Relaxed structures from a DFT study of these cases:
- C on O's site with added H near the interface of amorphous HfO2 on amorphous InGa3Zn2O8
- C on O's site near the interface of amorphous HfO2 on amorphous InGa3Zn2O8

They can include metastable forms and reference structures, such as a clean host or a free molecule. Learned potentials proposed many of the starting structures, and made any amorphous part.

A periodic cell (CGa30HHf40In10O159Zn20, charge +1), relaxed in r2SCAN:
261
Lattice="11 0 0 0 11 0 0 0 25.96" pbc="T T T"
O 6.279 8.397 0.006
Ga 0.868 4.839 0.193
O 0.647 1.338 0.395
Ga 1.807 9.374 0.566
O 4.52 5.736 0.735
O 4.269 10.992 0.66
O 10.286 5.846 0.943
O 0.457 8.132 0.863
O 3.44 8.458 0.911
Zn 4.782 1.884 1
In 9.754 2.442 1.103
O 7.724 9.96 1.3
Zn 7.306 0.853 1.693
O 1.835 5.527 1.667
O 7.182 5.864 1.711
Zn 7.08 7.978 1.785
In 9.807 9.793 1.828
O 1.076 10.388 1.968
Ga 1.423 1.303 2.145
O 6.236 2.632 2.135
Zn 5.712 4.579 2.086
Ga 4.496 9.781 2.095
O 3.175 2.036 2.195
Ga 0.515 6.791 2.268
O 0.607 3.047 2.382
O 9.012 7.779 2.364
O 9.361 0.853 2.462
Ga 8.894 5.636 2.543
In 3.475 6.771 2.466
O 8.922 3.742 2.562
Zn 2.637 3.851 2.709
O 5.782 0.064 2.944
O 5.234 8.087 2.863
O 1.727 7.869 3.146
O 4.24 4.912 3.385
O 3.371 10.173 3.514
Zn 7.563 2.881 3.616
O 10.598 5.821 3.56
Zn 4.074 1.023 3.724
Ga 1.528 9.668 3.753
Ga 0.156 4.087 3.875
O 10.303 9.65 3.998
O 1.178 0.772 4.088
O 8.19 6.058 4.314
Ga 6.761 10.665 4.428
In 10.088 0.806 4.504
In 9.062 7.962 4.524
O 1.889 4.284 4.571
Ga 5.444 7.898 4.721
O 7.099 8.907 4.711
O 8.014 1.021 4.886
O 3.466 6.911 4.888
O 10.243 2.991 5.038
O 6.625 3.569 5.107
Ga 3.452 5.067 5.172
O 3.679 2.023 5.262
Ga 7.221 5.206 5.571
O 1.605 9.299 5.607
O 5.891 6.446 5.722
O 5.831 0.312 5.886
In 1.891 1.324 6.015
Ga 2.755 8.023 6.149
Zn 5.052 2.962 6.157
O 4.571 8.712 6.343
O 9.726 7.93 6.501
O 10.812 0.367 6.585
Ga 7.393 1.201 6.688
Zn 0.004 9.355 6.698
Ga 10.44 3.476 6.796
O 4.068 4.57 6.862
Ga 4.708 10.441 7.021
O 1.059 2.74 7.302
O 7.928 5.219 7.304
O 10.532 5.214 7.329
O 3.005 0.046 7.366
Zn 5.642 7.222 7.425
O 6.299 2.396 7.564
O 9.085 2.402 7.567
Ga 9.104 6.65 7.676
O 8.262 10.842 7.669
O 2.086 7.412 7.754
Ga 9.852 0.716 8.172
O 7.389 7.681 8.207
Zn 0.961 5.873 8.3
O 5.729 10.512 8.527
In 7.7 3.644 8.701
Ga 7.391 9.494 8.694
O 0.453 9.745 8.652
Ga 4.212 4.667 8.796
O 4.59 6.663 8.935
Ga 2.211 10.326 8.871
Zn 1.76 2.649 9.006
Zn 5.428 1.582 9.143
O 3.751 2.874 9.151
O 10.088 6.888 9.344
Ga 2.895 7.395 9.495
O 2.402 5.455 9.617
O 3.462 9.203 9.647
O 6 4.602 9.657
O 1.92 0.762 9.944
O 8.96 9.405 9.901
O 9.893 1.032 10.018
Ga 10.729 8.649 9.979
O 7.183 2.027 10.058
In 6.347 6.659 10.261
O 6.416 8.96 10.357
O 8.839 4.203 10.538
O 1.359 7.792 10.63
Ga 4.886 9.978 10.641
O 4.845 0.789 10.794
O 1.149 3.122 10.764
Ga 9.491 5.952 10.921
Ga 8.305 0.933 11.011
Zn 0.46 0.387 11.102
In 3.238 1.975 11.216
Ga 1.854 4.79 11.384
Ga 8.01 8.932 11.429
Zn 7.135 3.451 11.505
O 3.533 3.979 11.742
O 0.017 5.289 11.727
C 8.059 7.016 11.735
O 4.863 6.71 11.82
O 0.013 9.537 11.834
In 10.244 3.147 11.997
O 7.852 10.581 12.234
O 4.798 9.58 12.446
O 8.193 2.06 12.527
Ga 4.686 5.066 12.543
Ga 1.121 7.992 12.505
O 10.865 1.25 12.752
O 2.688 0.836 12.88
O 2.124 6.26 12.871
O 6.348 4.361 12.954
O 7.63 6.733 13.132
Zn 5.521 7.981 13.103
H 7.308 5.788 13.187
O 1.251 3.612 13.361
Zn 10.288 10.391 13.421
O 10.645 7.341 13.503
Zn 3.474 10.196 13.61
O 9.666 4.189 13.807
Hf 0.314 5.413 13.899
O 2.167 8.6 14.006
Hf 7.366 0.811 14.099
Hf 1.449 1.806 14.108
O 4.334 5.205 14.407
O 5.659 2.037 14.654
Hf 3.185 6.877 14.728
Zn 9.064 7.209 14.658
O 8.88 10.635 14.721
O 4.988 7.886 14.913
O 0.541 10.841 15.032
Hf 5.816 4.012 15.062
O 6.096 10.599 15.26
O 8.358 2.077 15.364
O 1.714 5.602 15.412
O 2.893 2.301 15.501
O 3.317 10.514 15.523
O 7.417 5.022 15.6
O 0.153 2.293 15.664
O 10.144 5.834 15.674
Hf 9.247 3.94 15.857
O 7.998 7.985 15.998
Hf 9.883 0.796 16.102
Hf 4.566 0.97 16.102
Hf 1.568 9.456 16.148
Hf 6.168 8.849 16.426
O 2.728 7.676 16.584
O 0.013 8.065 16.668
O 5.421 3.918 17.01
O 0.003 4.087 17.143
Hf 0.731 6.182 17.126
Hf 1.803 2.969 17.151
O 5.515 7.144 17.51
O 10.164 10.343 17.479
O 5.929 1.175 17.585
O 8.467 4.219 17.72
Hf 9.157 8.469 17.71
Hf 6.875 5.565 17.802
O 9.495 1.797 17.873
O 3.494 1.873 17.887
O 4.951 9.671 17.925
O 7.506 9.662 17.871
O 2.145 10.081 17.877
O 2.23 4.783 18.034
Hf 3.705 8.039 18.439
O 1.028 1.717 18.504
O 8.268 6.823 18.607
Hf 5.271 2.808 18.802
Hf 10.057 3.612 18.945
O 10.768 5.739 18.93
O 1.671 7.467 18.96
Hf 10.086 0.382 19.239
Hf 6.412 10.917 19.207
Hf 2.681 0.475 19.316
O 6.102 4.719 19.418
O 10.151 8.421 19.511
O 3.862 6.428 19.672
O 6.919 2.059 19.778
Hf 1.795 5.578 19.939
O 4.632 0.907 19.97
O 3.254 9.39 20.073
O 8.368 10.774 20.089
O 0.787 10.761 20.176
O 0.746 3.855 20.32
O 8.857 4.516 20.283
O 4.197 3.423 20.437
O 9.877 2.041 20.452
Hf 9.475 6.493 20.45
Hf 0.984 8.744 20.503
O 6.136 9.733 20.911
O 2.365 1.587 21.111
Hf 4.749 5.305 21.198
Hf 7.587 3.238 21.278
O 0.419 6.774 21.264
O 8.043 7.668 21.285
Hf 0.559 2.248 21.549
O 2.669 5.574 21.754
Hf 8.101 9.613 21.791
Hf 4.372 9.032 21.868
O 10.27 9.437 21.915
Hf 4.204 1.998 22.012
O 6.645 4.892 21.984
O 5.292 7.168 22.013
O 2.29 8.423 22.138
O 6.222 2.127 22.494
O 9.153 5.736 22.483
O 4.231 10.952 22.514
O 8.707 2.802 22.908
O 4.249 3.963 22.909
Hf 7.24 6.673 22.95
O 0.488 3.457 23.122
Hf 1.638 6.752 23.088
O 0.432 0.916 23.235
O 7.177 8.705 23.462
O 8.666 10.75 23.46
Hf 10.658 10.13 23.727
Hf 9.671 4.357 23.848
O 3.171 1.705 24.004
O 0.353 8.196 23.972
O 4.272 8.913 24.012
Hf 7.105 2.2 24.404
O 3.104 6.351 24.41
O 0.312 5.779 24.506
O 5.796 5.962 24.465
Hf 3.927 10.851 24.56
O 6.077 0.307 24.691
Hf 1.278 2.164 24.677
O 8.456 6.634 24.744
Hf 4.149 4.475 24.798
O 8.022 3.954 25.01
O 1.924 10.299 24.958
Hf 7.5 9.941 25.133
O 5.427 2.993 25.401
Hf 10.193 7.349 25.39
Hf 4.633 7.451 25.364
O 10.671 3.491 25.519
O 2.333 3.812 25.476
O 9.595 9.411 25.469
Zn 7.216 5.494 25.812
O 8.222 1.308 25.878

A periodic cell (CGa30HHf40In10O159Zn20, net moment 1 μB), relaxed in r2SCAN:
261
Lattice="11 0 0 0 11 0 0 0 25.96" pbc="T T T"
O 6.272 8.389 0.009
Ga 0.86 4.84 0.185
O 0.63 1.331 0.384
Ga 1.803 9.358 0.553
O 4.51 5.735 0.732
O 4.271 10.983 0.661
O 0.491 8.084 0.837
O 10.268 5.832 0.944
O 3.436 8.45 0.909
Zn 4.767 1.881 0.985
In 9.74 2.431 1.095
O 7.695 9.959 1.313
Zn 7.283 0.849 1.706
O 1.825 5.509 1.669
O 7.171 5.854 1.703
Zn 7.069 7.965 1.784
In 9.786 9.8 1.819
O 1.049 10.369 1.945
Ga 1.406 1.29 2.134
O 6.219 2.613 2.135
Zn 5.704 4.566 2.076
Ga 4.493 9.767 2.092
O 3.159 2.024 2.181
Ga 0.503 6.773 2.264
O 9.015 7.774 2.333
O 0.59 3.031 2.383
O 9.339 0.85 2.467
O 8.896 3.721 2.549
Ga 8.887 5.609 2.523
In 3.464 6.76 2.46
Zn 2.623 3.838 2.697
O 5.224 8.072 2.859
O 5.768 0.051 2.973
O 1.709 7.85 3.15
O 4.233 4.894 3.372
O 3.345 10.159 3.487
Zn 7.552 2.863 3.618
O 10.583 5.799 3.556
Zn 4.057 1.005 3.707
Ga 1.504 9.653 3.734
Ga 0.155 4.069 3.884
O 10.306 9.632 3.975
O 1.17 0.753 4.07
O 8.165 6.044 4.282
In 10.081 0.787 4.502
In 9.059 7.94 4.489
Ga 6.746 10.642 4.456
O 1.889 4.269 4.562
Ga 5.444 7.873 4.715
O 7.098 8.878 4.687
O 8.017 0.966 4.93
O 3.465 6.893 4.873
O 10.228 2.962 5.025
O 6.598 3.554 5.088
Ga 3.459 5.045 5.16
O 3.678 1.975 5.263
Ga 7.21 5.183 5.547
O 1.613 9.304 5.594
O 5.885 6.424 5.72
O 5.855 0.244 5.952
In 1.899 1.247 6.015
Ga 2.76 8.018 6.129
Zn 5.06 2.901 6.164
O 4.574 8.685 6.339
O 9.743 7.889 6.449
O 10.81 0.317 6.558
Zn 0.01 9.31 6.687
Ga 7.437 1.106 6.757
Ga 10.431 3.404 6.795
O 4.067 4.526 6.837
Ga 4.729 10.383 7.091
O 1.044 2.656 7.301
O 7.936 5.188 7.268
O 10.535 5.151 7.275
O 3.015 0.002 7.381
Zn 5.672 7.218 7.422
O 6.309 2.328 7.562
O 9.082 2.313 7.562
Ga 9.109 6.621 7.625
O 2.053 7.427 7.721
O 8.301 10.754 7.774
Ga 9.911 0.634 8.197
O 7.417 7.662 8.201
Zn 0.934 5.881 8.257
O 5.76 10.431 8.59
In 7.688 3.613 8.672
O 0.387 9.787 8.661
Ga 4.195 4.644 8.768
Ga 7.423 9.423 8.832
O 4.561 6.659 8.898
Ga 2.186 10.315 8.885
Zn 1.753 2.634 9.007
O 3.744 2.848 9.131
Zn 5.44 1.556 9.164
O 10.211 6.884 9.208
Ga 2.864 7.383 9.463
O 5.975 4.586 9.572
O 2.381 5.45 9.582
O 3.454 9.178 9.592
O 1.929 0.753 9.954
O 9.897 0.971 10.034
Ga 10.723 8.663 10.021
O 7.165 2.051 10.074
O 8.934 9.258 10.12
In 6.271 6.629 10.241
O 8.932 4.114 10.414
O 6.407 8.883 10.455
O 1.347 7.812 10.614
Ga 9.61 5.868 10.706
Ga 4.854 9.925 10.667
O 4.829 0.742 10.78
O 1.164 3.108 10.767
Ga 8.298 0.957 11.01
Zn 0.483 0.427 11.138
In 3.273 1.993 11.205
Ga 1.865 4.793 11.385
Zn 7.207 3.49 11.519
C 8.048 6.623 11.468
O 3.545 4.016 11.695
O 0.044 5.293 11.69
Ga 7.91 8.864 11.668
O 4.915 6.731 11.884
O 0.083 9.588 11.859
In 10.274 3.142 12.016
O 7.707 10.691 12.207
H 7.791 6.072 12.373
O 4.588 9.449 12.409
O 8.314 2.119 12.505
Ga 4.701 5.082 12.544
Ga 1.152 8.036 12.504
O 10.948 1.28 12.806
O 2.773 0.914 12.915
O 2.12 6.317 12.853
O 6.244 4.183 12.956
Zn 5.665 8.059 13.181
O 1.286 3.685 13.359
O 10.623 7.4 13.437
O 7.604 8.219 13.358
Zn 10.362 10.407 13.46
Zn 3.461 10.226 13.64
O 9.71 4.202 13.806
Hf 0.282 5.498 13.877
Hf 7.404 0.824 14.084
Hf 1.534 1.9 14.113
O 2.128 8.631 14.057
O 4.304 5.234 14.402
Zn 8.99 7.487 14.558
O 5.712 2.034 14.685
Hf 3.187 6.923 14.715
O 8.914 10.678 14.723
Hf 5.771 4.026 15.034
O 4.933 7.944 14.969
O 0.536 10.815 15.046
O 8.443 2.139 15.338
O 6.124 10.623 15.27
O 1.678 5.661 15.385
O 2.999 2.41 15.502
O 3.309 10.573 15.54
O 7.354 5.076 15.586
O 10.092 5.947 15.623
O 0.349 2.217 15.756
Hf 9.156 4.084 15.81
Hf 9.921 0.85 16.108
Hf 4.595 0.999 16.108
O 7.966 7.924 16.128
Hf 1.569 9.47 16.152
Hf 6.165 8.872 16.428
O 2.703 7.684 16.602
O 10.995 8.118 16.696
O 5.42 3.936 17.015
Hf 1.816 2.995 17.149
O 10.963 4.128 17.073
Hf 0.691 6.216 17.087
O 5.484 7.182 17.543
O 10.12 10.387 17.498
O 5.94 1.203 17.608
O 8.441 4.269 17.716
Hf 9.136 8.5 17.741
Hf 6.85 5.621 17.799
O 9.503 1.833 17.885
O 3.491 1.886 17.894
O 4.941 9.706 17.933
O 7.491 9.7 17.904
O 2.14 10.108 17.893
O 2.19 4.825 18.021
Hf 3.687 8.077 18.436
O 1.033 1.785 18.557
O 8.24 6.849 18.666
Hf 5.272 2.842 18.796
Hf 10.049 3.648 18.905
O 10.751 5.77 18.911
O 1.653 7.514 18.982
Hf 6.401 10.939 19.219
Hf 10.064 0.419 19.254
Hf 2.667 0.506 19.318
O 6.069 4.769 19.413
O 10.135 8.444 19.542
O 3.838 6.458 19.676
O 6.912 2.094 19.79
Hf 1.778 5.62 19.923
O 4.622 0.93 19.99
O 3.247 9.419 20.091
O 8.355 10.808 20.121
O 0.769 10.792 20.182
O 0.722 3.902 20.327
O 8.847 4.531 20.266
O 4.184 3.441 20.43
Hf 9.46 6.505 20.445
O 9.849 2.084 20.461
Hf 0.968 8.774 20.512
O 6.131 9.745 20.929
O 2.356 1.609 21.131
Hf 4.739 5.321 21.178
Hf 7.61 3.249 21.281
O 0.405 6.793 21.269
O 8.046 7.686 21.311
Hf 0.549 2.288 21.532
O 2.656 5.588 21.747
Hf 8.093 9.629 21.807
Hf 4.363 9.043 21.864
O 10.259 9.468 21.931
Hf 4.206 2.007 21.997
O 6.637 4.898 21.976
O 5.288 7.178 22.015
O 2.277 8.437 22.151
O 6.223 2.134 22.499
O 9.137 5.722 22.477
O 4.221 10.96 22.519
O 8.702 2.803 22.931
O 4.239 3.968 22.9
Hf 7.231 6.675 22.945
O 0.475 3.472 23.127
Hf 1.625 6.759 23.077
O 0.42 0.93 23.23
O 7.179 8.709 23.482
O 8.657 10.761 23.487
Hf 10.652 10.147 23.739
Hf 9.655 4.37 23.861
O 3.164 1.712 24.017
O 0.324 8.2 23.968
O 4.267 8.918 24.014
Hf 7.101 2.198 24.402
O 3.093 6.353 24.407
O 0.304 5.785 24.51
O 5.785 5.959 24.461
Hf 3.918 10.857 24.556
O 6.064 0.309 24.691
Hf 1.266 2.17 24.666
O 8.454 6.607 24.738
Hf 4.136 4.474 24.785
O 8.017 3.942 25.035
O 1.914 10.294 24.951
Hf 7.486 9.948 25.145
O 5.419 2.997 25.4
Hf 10.181 7.352 25.392
Hf 4.623 7.45 25.356
O 10.664 3.49 25.522
O 2.324 3.815 25.472
O 9.59 9.414 25.497
Zn 7.196 5.488 25.804
O 8.207 1.291 25.884

A periodic cell (CGa30HHf40In10O159Zn20, charge +1), relaxed in r2SCAN:
261
Lattice="11 0 0 0 11 0 0 0 25.96" pbc="T T T"
O 6.273 8.407 0.015
Ga 0.867 4.844 0.198
O 0.651 1.344 0.403
Ga 1.806 9.382 0.571
O 4.518 5.741 0.741
O 4.256 10.998 0.663
O 10.287 5.852 0.946
O 0.451 8.144 0.869
O 3.437 8.462 0.917
Zn 4.783 1.886 1.009
In 9.76 2.447 1.112
O 7.733 9.963 1.302
Zn 7.312 0.859 1.687
O 1.835 5.533 1.671
O 7.184 5.869 1.717
Zn 7.084 7.985 1.791
In 9.815 9.796 1.834
O 1.082 10.394 1.976
O 6.241 2.638 2.136
Zn 5.715 4.583 2.095
Ga 4.492 9.784 2.096
Ga 1.428 1.307 2.154
O 3.179 2.04 2.206
Ga 0.516 6.798 2.271
O 0.612 3.051 2.389
O 9.016 7.784 2.373
O 9.368 0.857 2.466
In 3.474 6.773 2.478
O 8.928 3.749 2.569
Ga 8.897 5.644 2.551
Zn 2.641 3.855 2.72
O 5.785 0.066 2.925
O 5.234 8.089 2.867
O 1.728 7.877 3.148
O 4.244 4.914 3.394
O 3.376 10.175 3.523
Zn 7.567 2.883 3.618
O 10.602 5.828 3.564
Zn 4.077 1.023 3.736
Ga 1.531 9.672 3.764
Ga 0.162 4.094 3.88
O 10.309 9.658 4.005
O 1.183 0.773 4.099
O 8.197 6.067 4.322
Ga 6.773 10.664 4.401
In 10.095 0.814 4.514
In 9.076 7.967 4.535
O 1.894 4.291 4.579
Ga 5.451 7.901 4.722
O 7.108 8.91 4.707
O 8.015 1.028 4.873
O 3.457 6.908 4.895
O 10.258 3 5.05
O 6.626 3.58 5.104
Ga 3.457 5.068 5.187
O 3.673 2.026 5.271
Ga 7.225 5.213 5.574
O 1.611 9.296 5.619
O 5.884 6.443 5.718
O 5.816 0.321 5.838
In 1.892 1.317 6.033
Zn 5.052 2.969 6.153
Ga 2.758 8.018 6.164
O 4.577 8.708 6.339
O 9.745 7.937 6.51
O 10.826 0.38 6.6
Ga 7.367 1.191 6.667
Zn 0.016 9.368 6.72
Ga 10.47 3.497 6.805
O 4.074 4.566 6.88
Ga 4.711 10.445 6.989
O 1.085 2.755 7.314
O 7.928 5.238 7.31
O 10.548 5.232 7.348
O 3.014 0.036 7.38
Zn 5.653 7.222 7.425
O 6.303 2.4 7.551
O 9.111 2.433 7.571
O 8.277 10.863 7.638
Ga 9.11 6.667 7.692
O 2.124 7.402 7.782
Ga 9.844 0.752 8.172
O 7.397 7.708 8.184
Zn 0.979 5.879 8.329
O 5.754 10.543 8.469
In 7.709 3.643 8.678
Ga 7.396 9.521 8.669
O 0.504 9.724 8.658
Ga 4.227 4.645 8.819
O 4.622 6.637 8.942
Ga 2.255 10.304 8.898
Zn 1.783 2.627 9.017
Zn 5.438 1.529 9.135
O 3.777 2.846 9.171
O 10.078 6.892 9.369
Ga 2.931 7.379 9.528
O 2.43 5.438 9.643
O 6.02 4.57 9.715
O 3.503 9.188 9.7
O 8.988 9.441 9.85
O 1.941 0.743 9.963
O 9.905 1.059 10.022
O 7.194 1.999 10.013
Ga 10.744 8.646 9.972
In 6.366 6.677 10.265
O 6.445 9.006 10.336
O 8.84 4.199 10.54
O 1.373 7.779 10.633
Ga 4.904 9.943 10.746
O 4.873 0.757 10.822
O 1.175 3.099 10.776
Ga 8.309 0.949 11.012
Ga 9.469 5.959 10.956
Zn 0.458 0.383 11.101
In 3.26 1.943 11.23
Zn 7.106 3.47 11.416
Ga 1.861 4.761 11.405
Ga 8.058 8.952 11.385
O 0.015 5.271 11.726
O 3.567 3.949 11.764
O 4.851 6.764 11.812
C 8.053 7.053 11.764
O 0.012 9.532 11.825
In 10.242 3.15 11.987
O 7.919 10.588 12.234
O 8.106 2.094 12.516
Ga 4.604 5.152 12.541
Ga 1.113 7.98 12.501
O 4.909 9.528 12.537
O 10.848 1.255 12.753
O 2.709 0.8 12.9
O 6.386 4.49 12.921
O 2.145 6.236 12.863
H 6.948 5.336 13.055
O 7.538 6.824 13.115
Zn 5.742 7.919 13.162
O 1.259 3.605 13.364
Zn 10.263 10.375 13.409
O 10.643 7.328 13.499
Zn 3.528 10.155 13.632
O 9.668 4.175 13.811
Hf 0.308 5.416 13.901
O 2.166 8.597 13.995
Hf 7.363 0.818 14.096
Hf 1.456 1.792 14.101
O 4.334 5.218 14.399
O 5.656 2.069 14.649
Zn 8.926 7.114 14.575
Hf 3.188 6.914 14.732
O 8.868 10.637 14.726
O 4.985 7.891 14.931
O 0.53 10.828 15.016
Hf 5.753 4.014 15.143
O 6.085 10.62 15.27
O 8.366 2.076 15.357
O 1.708 5.625 15.409
O 2.906 2.311 15.497
O 3.306 10.512 15.535
O 7.379 5.004 15.604
O 0.187 2.27 15.679
O 10.111 5.842 15.662
Hf 9.226 3.946 15.855
O 7.982 7.965 16.008
Hf 9.885 0.793 16.096
Hf 4.556 0.967 16.106
Hf 1.55 9.46 16.159
Hf 6.164 8.852 16.43
O 2.73 7.696 16.588
O 0.013 8.063 16.679
O 5.361 3.94 17.047
Hf 1.79 2.963 17.146
O 10.983 4.088 17.129
Hf 0.71 6.177 17.118
O 5.512 7.153 17.53
O 10.167 10.342 17.473
O 5.918 1.19 17.589
O 8.449 4.224 17.723
Hf 9.154 8.469 17.694
Hf 6.874 5.582 17.836
O 9.489 1.798 17.867
O 3.479 1.866 17.89
O 4.947 9.679 17.931
O 7.508 9.674 17.866
O 2.124 10.092 17.885
O 2.209 4.78 18.03
Hf 3.698 8.043 18.447
O 1.015 1.729 18.517
O 8.261 6.832 18.621
Hf 5.253 2.801 18.829
Hf 10.05 3.615 18.945
O 10.757 5.738 18.929
O 1.666 7.47 18.964
Hf 10.077 0.385 19.236
Hf 6.407 10.917 19.206
Hf 2.669 0.48 19.324
O 6.097 4.718 19.436
O 10.144 8.424 19.507
O 3.854 6.425 19.674
O 6.909 2.061 19.787
Hf 1.787 5.581 19.937
O 4.624 0.915 19.974
O 3.247 9.397 20.075
O 8.361 10.778 20.091
O 0.774 10.768 20.183
O 0.734 3.861 20.326
O 8.85 4.521 20.284
O 9.866 2.045 20.449
O 4.179 3.428 20.451
Hf 9.471 6.498 20.457
Hf 0.973 8.747 20.502
O 6.128 9.736 20.908
O 2.357 1.589 21.12
Hf 4.739 5.311 21.211
Hf 7.58 3.245 21.284
O 0.414 6.778 21.264
O 8.036 7.67 21.29
Hf 0.548 2.248 21.55
O 2.659 5.577 21.755
Hf 8.094 9.616 21.792
Hf 4.365 9.038 21.873
O 10.261 9.434 21.917
Hf 4.194 2.004 22.027
O 6.638 4.897 21.994
O 5.283 7.173 22.017
O 2.285 8.427 22.137
O 6.214 2.135 22.5
O 9.149 5.74 22.489
O 4.229 10.957 22.52
O 8.703 2.805 22.909
O 4.243 3.971 22.919
Hf 7.236 6.678 22.958
O 0.483 3.458 23.124
Hf 1.636 6.756 23.091
O 0.425 0.919 23.239
O 7.166 8.711 23.463
O 8.66 10.753 23.46
Hf 10.652 10.132 23.727
Hf 9.67 4.359 23.85
O 3.167 1.709 24.008
O 0.352 8.2 23.974
O 4.267 8.917 24.017
Hf 7.101 2.207 24.409
O 3.101 6.357 24.415
O 0.309 5.782 24.508
O 5.794 5.97 24.472
Hf 3.923 10.855 24.566
O 6.076 0.312 24.7
Hf 1.273 2.167 24.68
Hf 4.146 4.481 24.81
O 8.45 6.65 24.751
O 8.018 3.964 25.008
O 1.92 10.303 24.96
Hf 7.498 9.943 25.135
O 5.424 2.996 25.407
Hf 10.192 7.354 25.393
Hf 4.629 7.457 25.372
O 10.668 3.495 25.523
O 2.329 3.815 25.48
O 9.593 9.415 25.465
Zn 7.217 5.502 25.818
O 8.226 1.318 25.88
